Q: What does DFT (r2SCAN) give for DyMnGe [Pnma] (remark: 4f moments left out)?
A: The magnetic moment is 0.00 μB per atom.

Q: What does DFT (r2SCAN) give for Er2Mo2C3 [C2/m] (remark: 4f moments left out)?
A: The magnetic moment is 0.00 μB per atom.

Q: What does r²SCAN+rVV10 give for MgSn$_2$O$_3$ [Cmcm, no. 63]?
A: The magnetic moment is 0.00 μB per atom.

Q: What does DFT (r2SCAN) give for AgZn$_2$InS$_4$ [Pmn2$_1$, no. 31]?
A: The magnetic moment is 0.00 μB per atom.

Task: estimate the r²SCAN+rVV10 result for Ba$_3$Cd$_2$Bi$_2$Sb$_2$ [C2/m, no. 12].
Answer: magnetic moment 0.00 μB per atom

Q: What does r²SCAN+rVV10 give for Rb3Au3As2 [R-3m]?
A: The magnetic moment is 0.00 μB per atom.

Q: What does DFT (r2SCAN) give for Cd$_5$OSe$_4$ [I$\bar{4}$m2, no. 119]?
A: The magnetic moment is 0.00 μB per atom.

Q: What does r²SCAN+U give for FeV2O6 [C2/c]?
A: The magnetic moment is 0.00 μB per atom.

Task: estimate the hybrid DFT (HSE06) result for Be$_2$TeS [I$\bar{4}$2d, no. 122].
Answer: magnetic moment 0.00 μB per atom

Q: What does DFT (r2SCAN) give for lanthanum(III) molybdate [C2/c, no. 15]?
A: The magnetic moment is 0.00 μB per atom.

Q: What does DFT (r2SCAN) give for Sc$_6$VO$_{12}$ [R$\bar{3}$, no. 148]?
A: The magnetic moment is 0.05 μB per atom.

Task: estimate the r²SCAN+U result for KCrF3 [I4/mcm].
Answer: magnetic moment 0.00 μB per atom

Task: estimate the DFT (r2SCAN) result for CoRu$_3$ [P6$_3$/mmc, no. 194].
Answer: magnetic moment 0.00 μB per atom

Task: estimate the hybrid DFT (HSE06) result for zinc-blende beryllium selenide [F$\bar{4}$3m, no. 216].
Answer: magnetic moment 0.00 μB per atom

Task: estimate the DFT (r2SCAN) result for Hf2In5 [P4/mbm].
Answer: magnetic moment 0.00 μB per atom

Q: What does hybrid DFT (HSE06) give for AlSiP [R3m, no. 160]?
A: The magnetic moment is 0.00 μB per atom.